Calculated properties

When the band of the rock of CH3 bonded to Si (the highest in wavenumber of 3 such; 3 modes per cell) at the reacting site before the step O-SiMe3* + MgCp2 → O-Mg(C5H5)* + Si(C5H5)Me3 (earlier: SiMe3(NMe2) binds at O-H and loses NMe2 as HNMe2) on α-cristobalite SiO2(101) with 4.9 single silanols per nm² (1.6 nm² cell) is calculated with r2SCAN+rVV10 (remark: such values missed their lab check in r2SCAN+rVV10), the intensity-weighted mean harmonic frequency is 857 cm⁻¹ and the harmonic wavenumber ν̃ of the deuterated analogue (D instead of H) is 751 cm⁻¹.